DFT results

Within r2SCAN meta-GGA, SbFeCTe in Pmn21 is found to have a density of states within about 0.2 eV of the Fermi energy of 0.565 states/eV per atom and a largest local magnetic moment (spin contribution) of 2.623 μB.
PbGe7 in No. 25 (shear strain of +3% between the [100] and [010] directions) was studied in r2SCAN meta-GGA, where its density of states within about 0.2 eV of the Fermi energy equals 0.040 states/eV per atom, its E_strained − E_unstrained equals 2.169 meV per atom and its stress in shear equals 0.933 GPa.
Mn2GaAl2Pb in No. 99 was studied in DFT (PBE), where its density of states within about 0.2 eV of the Fermi energy equals 0.423 states/eV per atom, its spin polarization near the Fermi level equals -15.19 % and its largest local magnetic moment (spin contribution) equals 2.185 μB.
Ba2TiRuO6 in No. 123 was studied in r2SCAN meta-GGA, where its density of states within about 0.2 eV of the Fermi energy equals 0.135 states/eV per atom, its spin polarization near the Fermi level equals -83.53 % and its largest local magnetic moment (spin contribution) equals 1.123 μB.
Within PBEsol+D3(BJ), Ga2NP in No. 160 is found to have a density of states within about 0.2 eV of the Fermi energy of 0.077 states/eV per atom.
Ta5NbN3 in No. 8 (+1% (001) biaxial strain) was studied in r2SCAN meta-GGA, where its density of states within about 0.2 eV of the Fermi energy equals 0.335 states/eV per atom, its E_strained − E_unstrained equals 3.572 meV per atom and its mean in-plane normal stress in the tension-positive convention equals 4.659 GPa.
Within r2SCAN meta-GGA, PdPtSTe in Pmm2 (remark: doubtful) is found to have a density of states within about 0.2 eV of the Fermi energy of 0.106 states/eV per atom.
Within DFT-LDA, Mn6RuPdN2 in No. 123 (remark: doubtful) is found to have a density of states within about 0.2 eV of the Fermi energy of 1.063 states/eV per atom, a spin polarization near the Fermi level of 20.60 % and a largest local magnetic moment (spin contribution) of 2.958 μB.
Within r2SCAN meta-GGA, Sn2Si3C4Ge in No. 8 ((001) in-plane biaxial strain of +3%, no out-of-plane cell relaxation) (remark: doubtful: the k-mesh, or the interpolation on it, may be too coarse) is found to have a density of states within about 0.2 eV of the Fermi energy of 0.078 states/eV per atom.
CoIr2Si6 in No. 164 was studied in DFT (PBEsol), where its density of states within about 0.2 eV of the Fermi energy equals 0.323 states/eV per atom.
IrWO5 in No. 38 was studied in r2SCAN meta-GGA, where its density of states within about 0.2 eV of the Fermi energy equals 0.231 states/eV per atom.
Within DFT-LDA, Zr5CO4 in No. 166 (at 6 GPa) is found to have a density of states within about 0.2 eV of the Fermi energy of 0.351 states/eV per atom.
Zr3CN in No. 161 ((0001) in-plane biaxial strain of +3.6%, no out-of-plane cell relaxation) was studied in DFT-LDA, where its density of states within about 0.2 eV of the Fermi energy equals 0.797 states/eV per atom, its E_strained − E_unstrained equals 53.69 meV per atom and its mean in-plane normal stress in the tension-positive convention equals 15.35 GPa.
Within r2SCAN meta-GGA, Cd3BN3 in No. 123 (ε_[100] = +1%, uniaxial) is found to have a density of states within about 0.2 eV of the Fermi energy of 0.078 states/eV per atom, an E_strained − E_unstrained of 0.664 meV per atom and a uniaxial stress (tension positive) of 1.571 GPa.
MoGeSi in I4mm (+1.2% biaxial strain in the (110) plane) was studied in DFT-LDA, where its density of states within about 0.2 eV of the Fermi energy equals 0.157 states/eV per atom and its avg. Fermi velocity vF equals 4.226 10⁵ m/s.
Within DFT-LDA, SrPtGe3 in No. 107 is found to have a density of states within about 0.2 eV of the Fermi energy of 0.317 states/eV per atom.